Q: What does r²SCAN give for Y3IrSi3 (C2/m)?
A: The mean Bader charge (Y) is 1.57 e, the mean Bader charge (Ir) is -1.82 e and the mean Bader charge (Si) is -0.97 e.

Q: What does HSE give for SrLaCuTeS2 (Cmcm)?
A: The computed least direct gap is 1.70 eV, the computed band gap with spin-orbit coupling is 1.63 eV and the computed least direct gap with spin-orbit coupling is 1.63 eV.